Computed values

PBE predicts that tetragonal ThCr₂Si₂ in I4/mmm, #139 has a density of 7.47 g/cm3, a signed distance to the hull of all other phases (positive above) of 20 meV/atom, a cohesive energy (E_coh) of 5.20 eV per atom and a DOS at the Fermi level of 0.64 per eV per atom. Measurements on it find a density of 7.53 g/cm³ (ThCr2Si2 type, X-ray density, X-ray diffraction).
r²SCAN+rVV10 gives trigonal Zr₂Tl₂N in P3̄m1, #164 a density of 10.55 g/cm3, a cohesive energy (E_coh) of 5.08 eV per atom and a DOS at the Fermi level of 0.531 per eV per atom.
r2SCAN predicts that tetragonal NaVN₂ in I4̄2d, #122 has a density of 3.15 g/cm3, a signed distance to the hull of all other phases (positive above) of -52 meV/atom and a cohesive energy (E_coh) of 4.74 eV per atom.
PBE gives Li3Ca3Cu2P2 in R3m a density of 2.78 g/cm3, a signed distance to the hull of all other phases (positive above) of 57 meV/atom, a cohesive energy (E_coh) of 3.08 eV per atom and a DOS at the Fermi level of 0.35 per eV per atom.